First-principles data

formula, space group, system, theory, remark, result
monoclinic hafnium oxide, -, "H–W complex (H_i–W_Hf), total spin moment of 1 μB in the +2 charge state and 2 μB in the +1 charge state, with a metastable structure in the +1 charge state", DD-r2SCAN, the pair isn't bound at some charges; such values missed their lab check, emission FWHM at 0 K for electron capture in charge state +2 0.57 eV
3C-SiC, F-43m, "Cl on C's site, net spin 0 μB at charge +3 and 1 μB at charge +2", DD-r2SCAN, such values missed their lab check, "emission FWHM at 0 K for electron capture in charge state +3 0.27 eV; PL FWHM (0 K, hole capture, initial charge +2) 0.28 eV"